Co₂Os (C2/c) | GGA-PBEsol | average distance between Os and its 12 nearest neighbours: 2.520 Å | average distance between Co and its 12 nearest neighbours: 2.514 Å